Compound; System; Theory; Result
m-Hf0.5Zr0.5O2 (space group P21/c) with substitutional Ta at 12.5% of cation sites and N at 6.25% of anion sites; zero external stress, random alloy modelled by one Hf14Zr14Ta4O60N4 SQS; r²SCAN+rVV10; "effective coordination number of Ta 6.7; mean bond length of Ta 2.072 Å; effective coordination number of Hf 6.7; mean bond length of Hf 2.128 Å; effective coordination number of Zr 6.7; mean bond length of Zr 2.140 Å"
Sr- and Ta-codoped o-HfO2 (Pca2₁), Sr at 3.12% and Ta at 6.25% of the cation sublattice; zero external stress, random alloy modelled by one Hf29Ta2SrO64 SQS; r²SCAN+rVV10; "effective coordination number of Ta 6.7; mean bond length of Ta 2.049 Å; effective coordination number of Hf 6.7; mean bond length of Hf 2.131 Å; effective coordination number of Sr 6.9; mean bond length of Sr 2.376 Å"
Al- and Ta-codoped o-Hf0.5Zr0.5O2 (Pca2₁), Al at 6.25% and Ta at 6.25% of the cation sublattice; (001)-oriented film at 0% biaxial strain, single Hf14Zr14Al2Ta2O64 special quasirandom structure; r²SCAN+rVV10; "effective coordination number of Ta 6.5; mean bond length of Ta 2.037 Å; effective coordination number of O 3.3; mean bond length of O 2.111 Å"
centrosymmetric orthorhombic (Pbcn) Hf0.5Zr0.5O2 with Y dopants on 6.25% and Ta dopants on 6.25% of the metal sites; 0% biaxial strain relative to the polar phase's (001) plane, lowest-energy orientation for this phase, one Hf14Zr14Y2Ta2O64 SQS cell; r²SCAN+rVV10; "effective coordination number of Ta 5.7; mean bond length of Ta 1.993 Å; effective coordination number of O 2.8; mean bond length of O 2.094 Å"